{"formula": "BaZrO3", "sg": "I4/mcm", "case": "Pb substituting for Zr, 1 in 8", "xc": "r²SCAN", "a [Å]": 5.953, "cell length c [Å]": 8.437, "avg. dopant–NN distance (6 neighbors) [Å]": 2.153, "change in cell volume per atom [%]": 0.542}
{"formula": "AlBP2", "sg": "Pmn2_1, no. 31", "case": "neutral Al vacancy, 32-atom simulation cell, with respect to the elemental phases", "xc": "r²SCAN", "formation energy [eV]": 3.07}